First-principles data

orthorhombic InBiCa₂S₅ (Cmc2₁)
functional: r2SCAN+rVV10
V/N: 23.2 Å³ per atom

triclinic W₁₀AlNb (P1̄)
functional: DFT-PBEsol
V/N: 15.7 Å³ per atom